Computed values

LDA gives CdZn3Se4 (R3m) (3 GPa) a volume of 22.2 Å^3/atom.